r2SCAN run on Ni2WTa3N in Fd-3m finished: bulk modulus B = 283 GPa
r2SCAN run on pyrite-type OsS2 in Pa-3, (210) surface finished: surface energy per unit area = 1.80 J m-2
r2SCAN run on GaRuCoTi in F-43m finished: formation energy = -0.60 eV atom⁻¹
r2SCAN run on U2KRbO6 in Fm-3m finished: bulk modulus B = 145 GPa
r2SCAN run on IrLaSi3 in I4mm finished: net magnetic moment μ = 0.00 μB per atom
r2SCAN+rVV10 run on Pt6CsTe2 in P4/mmm finished: net magnetic moment μ = 0.00 μB per atom
r2SCAN run on Ru2Ta3P2 in I4/mmm, ISPIN = 1 finished: mean atomic volume = 15.2 Å^3/atom
HSE06 run on LiFeO2 in Cmc21 finished: formation energy = -1.89 eV atom⁻¹ [experimental value: LiFeO2 (cubic, Fm-3m): formation enthalpy = -769 kJ/mol (298 K)]
r2SCAN run on Pt8Co in Immm finished: average surface energy of the equilibrium crystal shape = 1.69 J m-2, area fraction of the dominant facet family in the Wulff shape = 42 %, flatness of the Wulff construction = 1.04, elongation ratio of the Wulff shape = 1.16, Wulff shape sphericity Ψ = 0.91, formation energy of a 5 nm nanoparticle = 0.139 eV atom⁻¹
r2SCAN run on (001) Al3Ir4ZrCa surface in P4/mmm finished: surface energy per unit area = 1.21 J m-2
derived from a search for surface states (r2SCAN+rVV10) run on MgZn2Be3Te6 in I-42d (remark: may differ on a face or cut of like energy) finished: semilocal Eg(surface)/Eg(bulk) = 95 %
r2SCAN+U run on CuBi3O6 in P2/m finished: modulus of rigidity = 37 GPa, modulus of elasticity in tension = 97 GPa